First-principles data

dissociation step *CH3C → *CH3 + *C on the (10-11) facet of Ru by rev-vdW-DF2 (remark: this method missed its lab check) => ETS − EIS, with the adsorbed reactant as initial state 1.30 eV
solid Ga2(OtBu)6, molecular crystal, space group P-1, 1 formula unit per primitive cell, hypothetical packing copied from the In analogue, an ordered model of a disordered crystal by PBE0-D4//rev-vdW-DF2 (remark: the same calculation in rev-vdW-DF2 missed its lab check on differences between like compounds; melting and decomposition are ignored; this method overstates metal-organics' vapor pressures, on average over tenfold) => decadic logarithm of the saturation pressure p_sat in Pa at 25 °C -2.0, decadic logarithm of the saturation pressure p_sat in Pa at 125 °C 3.1, decadic logarithm of the saturation pressure p_sat in Pa at 175 °C 4.8, decadic logarithm of the saturation pressure p_sat in Pa at 225 °C 6.1, sublimation point at 1 Torr 374 K
GaAs (F-43m) with S on 6.25% of the As sites (1.4×10²¹ cm⁻³), periodic array of neutral dopants, at the undoped r2SCAN lattice, no spin-orbit coupling by LAK on r2SCAN geometries (remark: not checked against measurements) => relative band velocity at EF (doped/undoped, with the dopant-array band-folding correction) 0.95, Bloch spectral weight of the unfolded band at the Fermi level EF 82 %, fraction of the band's weight on sulfur at the Fermi surface 6.4 %, projected weight of the undoped band on the atom to be replaced, at the Fermi surface 2.4 %
InP in F-43m, ordered alloy with C on 1 of 8 P sites, neutral In8P7C cell of symmetry F-43m, in tension along [111], other stresses relaxed by r²SCAN => strain perpendicular to both the pulling direction and [1-10] at 1% axial extension -0.3 %, strain perpendicular to both the pulling direction and [1-10] at 2.5% axial extension -0.6 %, strain perpendicular to both the pulling direction and [1-10] at 5% axial extension -1.2 %, strain perpendicular to both the pulling direction and [1-10] at 7.5% axial extension -1.8 %, strain perpendicular to both the pulling direction and [1-10] at 10% axial extension -2.1 %, strain perpendicular to both the pulling direction and [1-10] at 12.5% axial extension -2.4 %